[DFT (LDA)] BaPbZr2O6 in P4/mmm: theoretical E_gap = 3.31 eV
[DFT-PBE] Cu2SeP in No. 166: DOS near E_F (about ±0.2 eV) = 0.565 states/eV per atom, average band velocity magnitude at E_F = 6.908 10⁵ m/s